crystal & space group & method & density of states within about 0.2 eV of the Fermi level [states/eV per atom] \\
\hline
S3 Se1 Ta1 W1 & P3m1 & DFT-LDA & 0.433 \\